Simulation summary

Q: What does HISS give for N_O in amorphous In-Ga-Zn-O (In:Ga:Zn = 1:2:1) (O site originally coordinated by two Ga (1.82, 1.90 Å) and one In (2.20 Å), Fermi level at the CBM, referenced to ½N2 and ½O2) (remark: a learned potential made the glass; not checked against measurements, and a related check on crystals missed; one site in one model)?
A: The formation energy (charge +1) is 6.42 eV and the formation energy (charge -1) is 3.54 eV.

Q: What does r²SCAN give for an interstitial H atom near the interface of a SiO2 layer on Si(111) (1.2 Å into the amorphous SiO2 from interface 2, bonded to 1 O at charge +1, bonded to 1 Si at charge -1, Fermi level at the VBM of Si, against H2 molecules) (remark: one site in one model; not checked against measurements)?
A: The formation energy (charge +1) is 0.85 eV, the formation energy (charge 0) is 1.22 eV and the formation energy (charge -1) is 1.73 eV.

Q: What does r2SCAN+rVV10//rev-vdW-DF2 give for MoCl adsorbed on Mo(321) (remark: the same calculation in rev-vdW-DF2 missed its lab check; some starts fell apart, so it may be short-lived)?
A: The formation energy (against Mo(s), HCl(g) and H2(g)) is -2.00 eV.

Q: What does optB88-vdW//rev-vdW-DF2 give for MoO(NH) adsorbed on Mo/N-terminated β-Mo2N(001) (remark: the same calculation in rev-vdW-DF2 missed its lab check)?
A: The formation energy (against Mo(s), NH3(g), H2O(g) and H2(g)) is -1.60 eV.

Q: What does RPBE//rev-vdW-DF2 give for Ru(C2H5) adsorbed on Ru(0001) (remark: the same calculation in rev-vdW-DF2 missed its lab check)?
A: The formation energy (against Ru(s), CH4(g) and H2(g)) is 2.46 eV.

Task: estimate the RPBE//rev-vdW-DF2 result for CH3O adsorbed on Al-terminated RuAl(100) (remark: the same calculation in rev-vdW-DF2 missed its lab check).
Answer: formation energy (against CH4(g), H2O(g) and H2(g)) 0.24 eV

Task: estimate the r2SCAN+rVV10 result for an O vacancy near the interface of amorphous HfO2 on monolayer WS2 (3.2 Å into the amorphous HfO2 from interface 1, at a site bonded to 3 Hf, Fermi level at the VBM of monolayer WS2, against O2 molecules) (remark: one site in one model; a lower structure may be missing; not checked against measurements).
Answer: formation energy (charge +2) 2.86 eV

Task: estimate the r²SCAN result for one added water molecule (whole or as two hydroxyls) in amorphous In-Ga oxide (In:Ga = 3:1) (at a site beside a void where it rests at charge 0 as two hydroxyls, with O bonded to Ga at 1.85 Å, In at 2.14 Å, and O bonded to In at 2.13 Å, In at 2.63 Å, Fermi level at the conduction band minimum, against water vapour) (remark: a learned potential made the glass; not checked against measurements, and a related check on crystals missed; without dispersion; one site in one model).
Answer: formation energy (charge 0) -1.19 eV

Task: estimate the HISS result for N on O's site in amorphous InGaZnO4 of low density (5.24 g/cm³) (at an O site originally bonded to Ga at 1.81 Å, Ga at 1.86 Å, Zn at 2.00 Å, Fermi level at the conduction band minimum, against ½N2 and ½O2) (remark: a learned potential made the glass; not checked against measurements, and a related check on crystals missed; a single hole may be bound too weakly; one site in one model).
Answer: formation energy (charge 0) 4.63 eV

Q: What does r2SCAN+rVV10//rev-vdW-DF2 give for Al3Sc(111) slab with Al/Sc termination carrying adsorbed Al(acac)(CH3) (acac: acetylacetonate) (remark: the same calculation in rev-vdW-DF2 missed its lab check; some starts fell apart, so it may be short-lived)?
A: The formation energy (against Al(s), CH4(g), H2O(g) and H2(g)) is 3.45 eV.

Task: estimate the HISS result for interstitial O in non-crystalline In-Ga oxide of metal ratio In:Ga = 1:1 (at a site where it rests at charge 0 as a peroxide ion, with O bonded to Ga at 1.95 Å, and O bonded to Ga at 1.92 Å, Ga at 1.96 Å, Fermi level at the conduction band minimum, against ½O2) (remark: a learned potential made the glass; not checked against measurements, and a related check on crystals missed; a single hole may be bound too weakly; one site in one model).
Answer: formation energy (charge -1) -0.35 eV

Q: What does RPBE//rev-vdW-DF2 give for CHC adsorbed on Ir(111) with a precoverage of 4.8 CH3C nm⁻² (A = 1.03 nm²) (remark: the same calculation in rev-vdW-DF2 missed its lab check on clean surfaces)?
A: The formation energy (against CH4(g) and H2(g)) is 3.84 eV and the change in adsorption energy from the clean surface (positive if weaker) is 0.63 eV.